Simulation summary

orthorhombic tridymite (SiO2) (C2221) (+1.2% axial strain in the [100] direction) was studied in non-SCC DFTB (tight binding), where its energy relative to the unstrained structure equals 0.272 meV atom⁻¹ and its uniaxial stress (tension positive) equals 0.554 GPa.

Within rigid-ion Morse (force field), TiSiO4 (Cmmm) (+1% axial strain in the [001] direction) is found to have an energy relative to the unstrained structure of 0.991 meV atom⁻¹ and a uniaxial stress (tension positive) of 3.367 GPa.

the copper sulfide Cu2S (P43212) (+1% axial strain along [110] at fixed cross-section) was studied in DFT-PBEsol, where its energy relative to the unstrained structure equals 0.698 meV atom⁻¹ and its uniaxial stress (tension positive) equals 1.576 GPa.

HfCo6Ge6 (P6/mmm) (-2.4% uniaxial strain along [1-100]) was studied in SevenNet-l3i5 (machine-learned potential), where its energy relative to the unstrained structure equals 4.016 meV atom⁻¹ and its uniaxial stress (tension positive) equals -4.100 GPa.

ordered GaAs0.8Sb0.2 (Cm) (+3% axial strain in the [010] direction) was studied in DFT-PBEsol (remark: doubtful), where its energy relative to the unstrained structure equals 6.472 meV atom⁻¹.

Within MEAM (force field), the Mn-Fe-Co-Ni compound MnFe2Co2Ni7 (Amm2) (-3.6% (001) biaxial strain) is found to have an energy relative to the unstrained structure of 32.52 meV atom⁻¹ and a mean in-plane normal stress in the tension-positive convention of -13.17 GPa.

Within PBE+rVV10L, rocksalt PbSe (Fm-3m) (-1% (001) biaxial strain) is found to have an energy relative to the unstrained structure of 2.717 meV atom⁻¹ and a mean in-plane normal stress in the tension-positive convention of -1.463 GPa.

the rubidium potassium copper oxide RbKCu2O4 (Amm2) (-0.8% (001) biaxial strain) was studied in MACE-MPA-0+D3(BJ) (machine-learned potential) (remark: doubtful: it relaxed to a cell whose proportions differ from the given one's by over 8%), where its energy relative to the unstrained structure equals 0.673 meV atom⁻¹ and its mean in-plane normal stress in the tension-positive convention equals -0.754 GPa.

NbWO4 (Cmmm) (+1.6% biaxial strain in the (001) plane) was studied in DFT-PBE (remark: doubtful), where its energy relative to the unstrained structure equals 9.114 meV atom⁻¹.

Zn3P2O8 (C2/c) (+2.4% axial strain in the [010] direction) was studied in PET-OMat-S (machine-learned potential), where its energy relative to the unstrained structure equals 1.620 meV atom⁻¹ and its uniaxial stress (tension positive) equals 1.615 GPa.

the scandium aluminum oxide ScAl3O6 (Cm) (+3.6% biaxial strain in (100), no Poisson relaxation) was studied in WC, where its energy relative to the unstrained structure equals 33.27 meV atom⁻¹ and its mean in-plane normal stress in the tension-positive convention equals 13.36 GPa.

Within DFT-PBE, Tl2MgZnH6 (Fm-3m) (+0.8% biaxial strain in the (110) plane) is found to have an energy relative to the unstrained structure of 0.502 meV atom⁻¹ and a mean in-plane normal stress in the tension-positive convention of 0.758 GPa.

Within DFT-PBEsol, anatase-type SnO2 (I41/amd) (+2.4% biaxial strain in the (001) plane) is found to have an energy relative to the unstrained structure of 10.64 meV atom⁻¹ and a mean in-plane normal stress in the tension-positive convention of 5.239 GPa.

3R-WS2 (R3m) (-2% biaxial strain in the (10-10) plane) was studied in GFN1-xTB (tight binding), where its energy relative to the unstrained structure equals 6.857 meV atom⁻¹ and its mean in-plane normal stress in the tension-positive convention equals -3.436 GPa.

Within DFT-PBEsol, the tantalum niobium nitride Ta2NbN3 (P-6) (+1% (10-10) biaxial strain) is found to have an energy relative to the unstrained structure of 4.174 meV atom⁻¹ and a mean in-plane normal stress in the tension-positive convention of 6.098 GPa.

the sodium titanium tungsten oxide Na2TiWO6 (R3) (-1.5% axial strain in the [11-20] direction) was studied in DFT-PBE, where its energy relative to the unstrained structure equals 1.190 meV atom⁻¹ and its uniaxial stress (tension positive) equals -2.225 GPa.

cubic BaSnO3 (Pm-3m) (-1.5% uniaxial strain along [001], other dimensions held) was studied in DFT-PBE, where its energy relative to the unstrained structure equals 2.863 meV atom⁻¹ and its uniaxial stress (tension positive) equals -4.067 GPa.

Within RPBE, spinel In2CdO4 (Fd-3m) (-1% (110) biaxial strain) is found to have an energy relative to the unstrained structure of 1.766 meV atom⁻¹ and a mean in-plane normal stress in the tension-positive convention of -1.892 GPa.

the Mo-Ru-Al compound Mo5RuAl2 (P-4m2) (-1.6% (110) biaxial strain) was studied in DFT-PBEsol, where its energy relative to the unstrained structure equals 10.73 meV atom⁻¹ and its mean in-plane normal stress in the tension-positive convention equals -7.401 GPa.

SiGe (P-3m1) (+2.4% biaxial strain in the (0001) plane, other dimensions held) was studied in Tersoff (force field), where its energy relative to the unstrained structure equals 15.84 meV atom⁻¹ and its mean in-plane normal stress in the tension-positive convention equals 4.716 GPa.

Within DFT-PBEsol, the gallium aluminum antimonide Ga5AlSb6 (Cm) ([010]–[100] shear strain: +3.6%) is found to have an energy relative to the unstrained structure of 2.881 meV atom⁻¹ and a τ of 0.894 GPa.

B2 ZnMn (Pm-3m) (-3.6% biaxial strain in (001), no Poisson relaxation) was studied in PET-OMat-S (machine-learned potential), where its energy relative to the unstrained structure equals 23.67 meV atom⁻¹ and its mean in-plane normal stress in the tension-positive convention equals -8.662 GPa.

Within rigid-ion Morse (force field), SnGeSi2O8 (Pmmm) (+3% (001) biaxial strain) is found to have an energy relative to the unstrained structure of 32.08 meV atom⁻¹ and a mean in-plane normal stress in the tension-positive convention of 17.05 GPa.

Within DFT-PBE, CuBiSeO (P4/nmm) (+1.6% axial strain in the [100] direction) is found to have an energy relative to the unstrained structure of 1.141 meV atom⁻¹.